Calculated properties

Calculations on C₁₅H₁₁BrF₃NO₂S in P2₁ with r²SCAN+rVV10 shifted to the HSE06 gap yield a refractive index at long wavelengths of 1.72, an electronic permittivity of 2.97, a refractive index at 589 nm of 1.76, a birefringence at long wavelengths of 0.159, a birefringence at 589 nm of 0.180 and a Abbe number of 27.
With r²SCAN, we obtain for Rh₂BaB₂N in I4/mmm an electrons per atom (filled shells, Ba 5p) of 5.8, a band centre from the Fermi level (filled shells, Ba 5p) of -12.32 eV, an electrons per atom (filled shells, Rh 4d) of 8.3, a band centre from the Fermi level (filled shells, Rh 4d) of -2.13 eV, an electrons per atom (filled shells, B 2p) of 2.1 and a band centre from the Fermi level (filled shells, B 2p) of -4.19 eV.
With r²SCAN, we obtain for IrRh₂Mo in Cmcm a resistivity times mean free path along worst axis of 10.9 ×10⁻¹⁶ Ω m².
Calculations on Pt2Ag2Au3 in C2/m with r²SCAN yield a states at Fermi level with spin-orbit coupling of 0.39 per eV per atom.
Calculations on calcium tantalum gallium silicate (Ca₃Ga₃TaSi₂O₁₄) in P321 with r²SCAN yield a bulk over shear modulus of 2.74, a longitudinal sound speed of 6.01 km/s, a transverse sound speed of 2.98 km/s, a mean sound speed of 3.34 km/s, a Debye temperature of 431 K and a minimum lattice thermal conductivity of 1.2 W/(m K).
With r²SCAN+rVV10, we obtain for diyttrium triselenide (Y₂Se₃) in Fddd a bulk modulus of 46 GPa.
With r²SCAN, we obtain for Pt₇Sc in Fm3̄m (remark: metallic, and in good metals electrons carry most of the heat) an electronic thermal conductivity by Wiedemann Franz at 300 K of 54 W/(m K), a bulk over shear modulus of 3.43, a longitudinal sound speed of 4.22 km/s, a transverse sound speed of 1.93 km/s, a mean sound speed of 2.18 km/s, a Debye temperature of 260 K and a minimum lattice thermal conductivity of 0.72 W/(m K).
Calculations on GaSr₂Ge in P2₁/m with r²SCAN yield a unscreened plasma energy of free electrons of 2.10 eV, a least unscreened plasma energy over polarisations of 1.17 eV, a lowest plasmon of 11.71 eV, a sunlight absorbed by an opaque piece of 58 %, a daylight through a 10 nm film of 29 % and a width of hyperbolic range of 0.21 eV.
With r²SCAN, we obtain for TlBSe₃ in Cc a mean Bader charge (Tl) of 0.61 e, a mean Bader charge (B) of 0.83 e and a mean Bader charge (Se) of -0.48 e.
Calculations on MnGdB₄ in Pbam with r²SCAN (remark: metallic, and in good metals electrons carry most of the heat) yield a bulk over shear modulus of 1.01, a longitudinal sound speed of 7.85 km/s, a transverse sound speed of 5.13 km/s, a mean sound speed of 5.62 km/s, a Debye temperature of 780 K and a minimum lattice thermal conductivity of 2.2 W/(m K).
Calculations on Nb₃Ta₂C₄ in C2/m with r²SCAN yield an elastic constant (C44) of 161 GPa, an elastic constant (C55) of 148 GPa, an elastic constant (C66) of 200 GPa, an elastic constant (C15) of 14.4 GPa, an elastic constant (C25) of -4.3 GPa and an elastic constant (C35) of 49.4 GPa.
Calculations on Sc₆C₃P in P2₁/m with r²SCAN yield a volume of 15.6 Å³/atom.
Calculations on Ga₅Co₆Nb in Cmmm with r²SCAN yield a field gradient Vzz (Nb) of 1.23 ×10²¹ V/m², a field gradient's asymmetry (Nb) of 0.55, a quadrupole coupling size (Nb) of 9.55 MHz and a highest NQR line (Nb) of 1.55 MHz.
With r²SCAN+rVV10, we obtain for Rh₂AsTe in P4mm an interband ε2 (3 eV) of 15 and an interband ε2 (5 eV) of 5.4.
Calculations on AuCsCl₂ in P6₃/mmc with r²SCAN+rVV10 yield a nearest neighbours (Au–Cl) of 2.27 Å and a nearest neighbours (Cs–Cl) of 3.45 Å.
With r²SCAN+rVV10, we obtain for C16H24Cl6N2Pt in P-1 an energy above hull of 91 meV/atom, a cohesive energy of 4.42 eV/atom, a density of 2.05 g/cm³ and a formation energy with spin-orbit coupling of -0.277 eV/atom.